{"compound": "ZnPbP2", "space_group": "P-4m2", "method": "PET-MAD-S 1.6 (machine-learned potential)", "elastic constant C44 [GPa]": 41.64, "Poisson's ratio (Hill average)": 0.286, "longitudinal speed of sound in a polycrystal [km/s]": 4.302, "transverse speed of sound in a polycrystal [km/s]": 2.353, "elastic Debye temperature [K]": 270.8}
{"compound": "Zn2Cd6Se5Te3", "space_group": "P3m1", "method": "PET-OMat-S+D3(BJ) (machine-learned potential)", "elastic constant C44 [GPa]": 12.42, "Poisson's ratio (Hill average)": 0.360, "longitudinal speed of sound in a polycrystal [km/s]": 3.443, "transverse speed of sound in a polycrystal [km/s]": 1.611, "elastic Debye temperature [K]": 175.1}